Within r²SCAN+rVV10, a single Ta atom on pristine α-Al2O3(0001) is found to have a nearest-neighbor O distance at the lowest-energy site of 2.08 Å, an adatom height at the lowest-energy site, relative to the outermost atom of the clean surface of 1.36 Å, a net Bader charge at the lowest-energy adsorption site of 0.73 e and a magnitude of the Hirshfeld atomic spin population N↑ − N↓ of the adatom at the minimum-energy site of 1.33 μ_B. one Mg atom adsorbed on O-covered TiN(111) (1 ML O at the positions of the next N plane) was studied in r²SCAN+rVV10 (remark: an idealized termination), where its nearest-neighbor O distance at the lowest-energy site equals 1.94 Å, its adatom height at the lowest-energy site, relative to the outermost atom of the clean surface equals 1.18 Å, its net Bader charge at the lowest-energy adsorption site equals 1.74 e and its magnitude of the Hirshfeld atomic spin population N↑ − N↓ of the adatom at the minimum-energy site equals 0.00 μ_B.